Simulation summary

| formula | space group | method | enthalpy of formation [eV per atom] |
|---|---|---|---|
| RbAuBr$_3$ | I4/mmm, tetragonal | r²SCAN+rVV10 | -0.96 |